First-principles data

[DFT-r2SCAN] intermetallic LaNiIr (space group C2/m): computed band gap including spin-orbit coupling = 0.00 eV